Calculated properties

| Formula | Space group | Case | Method | Remark | Result |
|---|---|---|---|---|---|
| Ba2ZrTiO6 | P4/mmm, tetragonal | P = 6 GPa | rev-vdW-DF2 | doubtful | electron band mass 0.66 m_0 |
| GaAl2 | P-3m1, trigonal | uniaxial [0001] strain of -1.5% | PET-OMAD-S (machine-learned potential) | - | lowest zone-center optical phonon frequency (negative if imaginary) 89.32 1/cm |
| BeZn2 | Amm2, orthorhombic | biaxially strained by +0.5% in the (100) plane | GGA-PBE | - | a-axis lattice constant 4.031 Å; b lattice parameter 2.680 Å; lattice parameter c 14.15 Å; density 6.075 g cm⁻³; mean nearest-neighbor separation 2.525 Å; minimum distance from Zn to its nearest neighbors 2.493 Å |
| MoZrCN | P4/mmm, tetragonal | - | GGA-PBEsol | - | lowest zone-center optical phonon frequency (negative if imaginary) 144.1 1/cm |
| GaB2As3 | Imm2, orthorhombic | biaxially strained by +1% in the (001) plane | GGA-PBE | - | hole conductivity effective mass (directional harmonic mean) 0.197 m_0; elastic strain energy 2.125 meV per atom; average in-plane stress (tensile positive) 2.002 GPa |
| Cs2CdPbBr6 | Fm-3m, cubic | - | GGA-PBEsol | - | incompressibility 25 GPa |
| ZrSnO4 | I-4m2 | - | GGA-PBEsol | - | static dielectric constant 11 |
| ordered Al0.25Ga0.75N | P3m1, trigonal | uniaxial [11-20] strain of -2.25% | GGA-PBE | - | hole conductivity effective mass (directional harmonic mean) 0.525 m_0 |